Computed values

When Rb4ZrTiAs4 in I222 is calculated with DD-RSH-CAM, the calculated band-gap energy is 1.33 eV. We ran DFT (PBEsol) on rhombohedral La2FeNiO6 in #148 and found that its E_form is -2.42 eV/atom. We ran DFT (PBEsol) on tetragonal HfTa2WO10 in #75 (at 10 GPa) and found that its mean atomic volume is 12.0 Å³ per atom. When rhombohedral LiNCO in #148 is calculated with PBE0, the calculated band-gap energy is 7.31 eV. We ran hybrid DFT (HSE06) on Ba4SrCdN2Bi2 in Cmmm and found that its E_form is -0.78 eV/atom. When CoFe3N4 in Pc is calculated with vdW-DF2 (remark: doubtful: it includes the strain energy of another functional's geometry), the E_form is -0.20 eV/atom. We ran MACE-MPA-0 (machine-learned potential) on Co2Pd5Cu in I4/mmm and found that its G_Hill is 65.44 GPa, its Young's modulus (Voigt–Reuss–Hill average) is 172.0 GPa, its elastic modulus C11 is 255.5 GPa, its elastic modulus C12 is 73.63 GPa, its elastic modulus C13 is 133.7 GPa and its elastic modulus C33 is 194.8 GPa. We ran DFT (r2SCAN) on triclinic MnPd4Au in #2 and found that its mean atomic volume is 15.3 Å³ per atom.